DFT results

crystal, system, functional, remark, "log10 rate constant (cm3 molecule-1 s-1, 100 °C, high-P limit)", "log10 rate constant (cm3 molecule-1 s-1, 200 °C, high-P limit)", "log10 rate constant (cm3 molecule-1 s-1, 300 °C, high-P limit)", "log10 rate constant (cm3 molecule-1 s-1, 400 °C, high-P limit)"
the gas-phase ligand exchange Ru(CH2CHCH2)2(cod) + AlCl3 → Ru(CH2CHCH2)(cod)Cl + Al(CH2CHCH2)Cl2, "cod: 1,5-cyclooctadiene", transition-state theory with Eckart tunneling on r²SCAN-D4//ωB97X-D3(BJ), "not checked against measurements; in ωB97M-V at 300 °C it's limited by the products' separation, so only an upper bound", -23.0, -19.5, -17.3, -16.0
Ga(CH3CH)(C2H5)2 + HF abstraction channel of the gas-phase F + Ga(C2H5)3 reaction, -, transition-state theory with Eckart tunneling on r²SCAN-D4//ωB97X-D3(BJ), "in ωB97M-V at 300 °C it's limited by collisions, so only an upper bound; overstated, as the saddle lies below the reactants; the pair may be trapped as a complex", -9.3, -9.2, -9.2, -9.1
gas-phase reaction Ga(CH3)2Cl + HCl → Ga(CH3)Cl2 + CH4, -, transition-state theory with Eckart tunneling on r²SCAN-D4//ωB97X-D3(BJ), the same calculation in ωB97M-V missed its lab check on rates, -15.8, -15.2, -14.8, -14.5